Calculated properties

Within HISS, a complex of Zr incorporated on the Si sublattice and S incorporated on the O sublattice in alpha-quartz silicon dioxide in #154 (μ_tot(q = -1) = 1 μB, μ_tot(q = -2) = 0 μB) (remark: it has rearranged away from the named sites; a lower electronic state was found; one vibration describes it poorly; such values missed their lab check) is found to have a S_HR in charge state -1, from the geometry of charge state -2 of 110, a ħω_eff, charge state q = -1, along the -1/-2 configuration coordinate of 20 meV, a S_HR in charge state -2, from the geometry of charge state -1 of 80, a ħω_eff, charge state q = -2, along the -1/-2 configuration coordinate of 27 meV and a PL band width W(0 K) for hole capture by the -2 state of 0.61 eV.
Within HISS, a complex of an interstitial H atom and a vacant N site in beta-silicon nitride in #176 (N site type: 3 × Si at mean 1.74 Å, spin polarization 0 μB at q = 0 and 1 μB at q = -1, metastable minimum used for q = 0) (remark: one charge is never the lowest (negative U); one vibration describes it poorly; such values missed their lab check) is found to have a S_HR in charge state 0, from the geometry of charge state -1 of 30, a ħω_eff, charge state q = 0, along the 0/-1 configuration coordinate of 50 meV, a S_HR in charge state -1, from the geometry of charge state 0 of 30, a ħω_eff, charge state q = -1, along the 0/-1 configuration coordinate of 44 meV and a PL band width W(0 K) for hole capture by the -1 state of 0.57 eV.